Computed values

Crystal	Space group	Theory	Result
Yb7Pb3H2	I4/mmm	DFT-r2SCAN	shear modulus μ 27.6 GPa; elastic modulus (E) 68 GPa
monoclinic Na3AsF6	C2/m	DFT-r2SCAN	optical permittivity ε_opt 1.99; lowest zone-center optical phonon frequency 34 1/cm; highest zone-centre phonon wavenumber with the longitudinal-optical (LO) correction 700 1/cm